We ran MACE-MPA-0 (machine-learned potential) on neutral V_O (site 2 of 6) in orthorhombic Hf1 O8 Zr3 (space group Amm2) (24 atoms per supercell, pure elements as reference) and found that its defect formation energy is 5.71 eV.
We ran DFT-r2SCAN on neutral O_i in rhombohedral Cu3 Li1 O2 (space group R-3m) (24 atoms per supercell, pure elements as reference) (remark: doubtful: it includes the strain energy of another functional's geometry) and found that its defect formation energy is -0.23 eV.
We ran WC on neutral V_O (site 2 of 2) in tetragonal Ba1 O3 Zr1 (space group P4/mmm) (referenced to the elemental phases, 30 atoms per supercell, biaxial ε∥ = +1.5% in (001)) (remark: doubtful: it includes the strain energy of another functional's geometry) and found that its defect formation energy is 6.87 eV.
When a neutral P vacancy (site 4 of 5) in In2Ga2AlP5 (space group Cm) (30-atom cell, from the pure elements) is calculated with DFT-PBE (remark: doubtful: it includes the strain energy of another functional's geometry), the defect formation energy is 1.73 eV.
When neutral V_Ni in tetragonal Cu2 Ni1 (space group I4/mmm) (27-atom cell, Cu-rich growth conditions) is calculated with DFT-PBE, the defect formation energy is 1.28 eV.
When neutral V_Cl in tetragonal Br1 Cl2 Na3 (space group I4/mmm) (30 atoms per supercell, pure elements as reference) is calculated with DFT-r2SCAN, the defect formation energy is 4.94 eV.
When neutral V_In (site 1 of 3) in monoclinic Al2 In5 N7 (space group C2) (28 atoms per supercell, pure elements as reference) is calculated with DFT-PBEsol, the defect formation energy is 6.03 eV.
When neutral V_Sc in rhombohedral In1 O4 Sc1 Zn1 (space group R3m) (28 atoms per supercell, pure elements as reference) is calculated with DFT-PBEsol, the defect formation energy is 12.31 eV.
We ran SevenNet-l3i5 (machine-learned potential) on neutral V_Hf (site 2 of 2) in rhombohedral C4 Hf3 Ti1 (space group R-3m) (32 atoms per supercell, pure elements as reference) and found that its defect formation energy is 8.22 eV.
When neutral H_i in L12 Ni3Fe (space group Pm-3m) (32-atom cell, Fe-rich growth conditions) is calculated with DFT-PBE, the defect formation energy is 0.12 eV.
We ran PBE+D3(BJ) on neutral V_S (site 3 of 4) in hexagonal Nb1 S8 W3 (space group P-6m2) (36 atoms per supercell, pure elements as reference) and found that its defect formation energy is 3.63 eV.
When neutral V_Pt in orthorhombic PtSi (32-atom cell, Si-rich growth conditions) is calculated with DFT-PBEsol, the defect formation energy is 0.35 eV.
When neutral V_S in a sheet of Ge2 S1 Se1 (32 atoms per supercell, pure elements as reference) is calculated with DFT-PBEsol (remark: doubtful), the defect formation energy is 2.20 eV.
We ran DFT-r2SCAN on neutral V_Ta in a sheet of Mo1 Se4 Ta1 (36 atoms per supercell, pure elements as reference) (remark: doubtful: it includes the strain energy of another functional's geometry) and found that its defect formation energy is 5.49 eV.
When neutral V_N (site 1 of 2) in beta-Ge3N4 (28-atom cell, Ge-rich growth conditions) is calculated with DFT (LDA) (remark: doubtful: it includes the strain energy of another functional's geometry), the defect formation energy is 2.63 eV.
We ran PBE+D3 on neutral In_Se (site 1 of 3) in trigonal Ga1 In3 S1 Se3 (space group P3m1) (32 atoms per supercell, pure elements as reference) (remark: doubtful: it includes the strain energy of another functional's geometry) and found that its defect formation energy is 2.48 eV.